* CaO₄Te (#14): r²SCAN average partial charge on calcium by Bader partitioning 1.64 e, average partial charge on tellurium by Bader partitioning 3.43 e, average partial charge on oxygen by Bader partitioning -1.27 e
* Bi₅La₈Zn (#82): r2SCAN+rVV10 D(EF) 0.98 per eV per atom